r2SCAN+rVV10 with HSE06 band edges predicts that N_Te in zinc telluride (remark: this method missed its lab check) has a most positive stable charge state of 0.00 e and a minimum stable charge q_min of -1 e.
r2SCAN+rVV10 on rescaled PBEsol geometries predicts that the (1 0 0) face of titanium mononitride [Fm-3m] (without surface reconstruction) (remark: not checked against measurements) has a surface energy per unit area of 1.80 J/m².